Mg₂ZnTe₃ (space group Cc) | r2SCAN+rVV10 | elastic constant (C46): -5.9 GPa